Computed values

RPBE predicts that the Σ29 (423)[11-2] symmetric tilt grain boundary in bcc Mo (remark: the same calculation in r2SCAN missed its lab check) has a grain boundary energy of 1.846 J m⁻².

transition-state theory on CCSD(T)//PBE0-D3(BJ) predicts that the gas-phase reaction SiCl4 + NH3 → SiCl3(NH2) + HCl (remark: not checked against measurements; the barrier from the reactants' complex may be much higher) has a log10(k′/s⁻¹), with k′ the pseudo-first-order rate constant at 100 Pa co-reactant and 200 °C of -6.0, a log10(k′/s⁻¹), with k′ the pseudo-first-order rate constant at 100 Pa co-reactant and 300 °C of -4.5 and a log10(k′/s⁻¹), with k′ the pseudo-first-order rate constant at 100 Pa co-reactant and 400 °C of -3.4.

r2SCAN+rVV10 gives a gain peak (mostly the bend of OH bonded to Si) in the infrared difference spectrum (after less before, reacting groups only, field normal to the surface, 20 cm-1 line width) of the step O-H* + Hf(NEtMe)4 → O-Hf(NEtMe)3* + HNEtMe on α-cristobalite SiO2(101) slab bearing 4.9 single silanols (≡Si-OH) per square nanometer of surface (1.6 nm² supercell) (remark: not checked against measurements; the product may have lower forms) an integrated absorption intensity A gained per cell, as for one IR line of equal height of 29 km/mol.

LDA predicts that polar orthorhombic (Pca21) ZrO2 with Ti on 25% of the cation sites (stress-free, one quasi-random Zr24Ti8O64 cell, single domain, axis 1 the long one and 3 along the polarization as counted from fluorite) (remark: not checked against measurements) has an elastic stiffness constant C11 of 331 GPa, an elastic stiffness constant C22 of 376 GPa, an elastic stiffness constant C33 of 362 GPa, an elastic stiffness constant C23 of 119 GPa, an elastic stiffness constant C13 of 92 GPa and an elastic stiffness constant C12 of 126 GPa.

LAK + Landauer transport gives nickel on the Al sublattice at the Σ3 (112)[1-10] symmetric tilt grain boundary in NiAl with the CsCl structure (solute coverage of 1.24 nm⁻²) (remark: the same calculation in r2SCAN missed its lab check on pure metals' clean boundaries; may not be converged) a change in specific resistance relative to the clean grain boundary of 0.068 fΩ m², a specific resistance of 0.374 fΩ m², an electron reflection coefficient R (mean) of 28.1 % and a specific Landauer conductance (per unit area) of 0.7517 ×10¹⁵ S/m².

HSE06 (partly with r2SCAN force constants) + T-matrix and Boltzmann transport gives a carbon-for-aluminum substitution (C_Al) in cubic AlAs (1 × 10²⁰ cm⁻³ neutral defects, each with 1 unpaired spin) (remark: the same calculation in r2SCAN missed its lab check; leaves out scattering by the defect's spin or reorientation; the change in the bonds probably reaches beyond the atoms calculated; from a small supercell, whose images affect the defect strongly) a relative lowering of the 300 K lattice thermal conductivity of 46 % and an additional thermal resistivity at 300 K of 8.4 m K/kW.

r2SCAN+rVV10 gives the antipolar Pbca polymorph of ZrO2 co-substituted with gadolinium (3.12% of metal sites) and gallium (3.12% of metal sites) and compensated by oxygen vacancies (1.56% of oxygen sites) (fully relaxed Zr30GdGaO63 supercell, one special quasi-random structure) a unit-cell volume per cation site of 33.79 Å3.

LC-ωPBE-D3(BJ)/SMD//B3LYP-D4 gives the breaking of the Si–N bond by aqueous HF in a Si(OSiH3)2(OH)-NHSiH3 cluster representing silicon oxynitride (explicit solvation by 3 further H2O, 1 mol dm⁻³ etchant, by an associative mechanism) (remark: this method missed its lab check; in ωB97M-V/SMD it lies below a neighboring minimum, so is no barrier from that side) a ΔG of TS2 vs. separated reactants (H transfer, 25 °C) of 46.2 kJ mol⁻¹.

optB88-vdW//rev-vdW-DF2 gives Ti(CH3CH(CH3)O)4 adsorbed on Al-terminated Al3Ti(110) precovered with 5.9 CH3 per nm² (1.87 nm² surface supercell) (remark: the same calculation in rev-vdW-DF2 missed its lab check on clean surfaces; an adsorbed state may be short-lived; it binds differently on the clean surface) a ΔE_ads relative to the clean surface (positive = weaker adsorption) of 2.41 eV.

rev-vdW-DF2 predicts that WCl6(ads) on clean Ir(111) (not dissociated, surface concentration 0.98E14 cm-2) (remark: at best metastable, as a reacted form is lower in r2SCAN+rVV10) has a shortest bond length between an W atom of the adsorbate and an Ir atom of the surface of 2.35 Å.

ωB97M-V//ωB97X-D3(BJ) predicts that the gas-phase dissociation MoCl5(SMe) → MoCl4(SMe) + Cl (remark: not checked against measurements; spin-contaminated) has a ΔE_diss(0 K) of 1.10 eV.

r²SCAN predicts that a vacancy of Hf next to a vacancy of O in HfZrO4 in Pc (polar orthorhombic phase, Hf and Zr in alternate (001) planes, charge -2, on the O site with 2 Hf at 2.04 to 2.13 Å and 1 Zr at 2.17 Å) (remark: such values missed their lab check) has a defect-induced change in the 1s binding energy of one oxygen atom 3.8 Å from the center of the defect (initial-state model, relative to the perfect crystal) of -0.25 eV.